Q: What does r²SCAN give for Y2ScIn3Se6 [C2/m]?
A: The unit-cell parameter a is 7.050 Å, the unit cell dimension b is 12.20 Å and the lattice constant c is 8.039 Å.

Task: estimate the PET-MAD-S 1.6 (machine-learned potential) result for rhombohedral Mg4PtSi2 [R-3m].
Answer: elastic tensor component C44 31.42 GPa, Poisson's ratio νH in the Hill approximation 0.256, longitudinal sound velocity vl (polycrystalline) 5.306 km s⁻¹, polycrystalline shear wave velocity 3.038 km s⁻¹ and Debye temperature from elastic wave velocities 369.2 K

Task: estimate the HSE06 result for a Mn-on-Ti substitution (site 1 of 4) in trigonal HfTi4NbN6 [P3m1] (1 in 16).
Answer: DOS within ~0.4 eV of EF 0.305 states/eV per atom, spin polarization near EF -1.87 %, cell spin magnetic moment 4.266 Bohr magnetons and maximum spin magnetic moment on a single atom 4.077 Bohr magnetons

Q: What does LDA give for hexagonal PuH3 [P63/mmc] (remark: not the ground state)?
A: The DOS within ~0.4 eV of EF is 1.392 states/eV per atom, the spin polarization near EF is 95.60 % and the maximum spin magnetic moment on a single atom is 3.882 Bohr magnetons.

Q: What does LDA give for a (110) film of IrCoCuAl (about 8 Å thick, with Ga for the outermost Al)?
A: The magnetic moment is 0.35 μ_B/atom.

Q: What does PBEsol give for a Sb-on-Ti substitution in Ti2AlC MAX phase (1 in 16)?
A: The energy of substitution is 4.16 eV.

Task: estimate the PBEsol result for a neutral Te interstitial in Y10Sn3Te3 [P-62m] (32-atom cell, from the pure elements).
Answer: energy of formation -2.18 eV

Task: estimate the r²SCAN result for a Pd-on-Ni substitution in orthorhombic Mg2NiO4 [Imma] (1 in 8).
Answer: calculated largest Eg near the Fermi energy 0.549 eV and calculated highest occupied to lowest unoccupied eigenvalue gap 0.549 eV

Q: What does PBEsol give for triclinic SrAs2SeS3 [P1]?
A: The bulk modulus B is 20 GPa.

Q: What does PBEsol+DMFT give for Fe2Co [I4/mmm]?
A: The max. long-lived d moment (PM state) is 2.138 Bohr magnetons and the max. d-shell μ_inst is 2.534 Bohr magnetons.

Task: estimate the r2SCAN+rVV10 result for a Se-on-S substitution (site 4 of 5) in triclinic Ge4Sb4S5Te5 [P1] (1 in 10) (remark: doubtful: it includes the strain energy of another functional's geometry).
Answer: energy of substitution 0.01 eV

Q: What does BEEF-vdW give for neutral Te on the Ca site in orthorhombic CaAg2TeSe4 [Imma] (32-atom cell)?
A: The DOS within ~0.4 eV of EF is 0.253 states/eV per atom.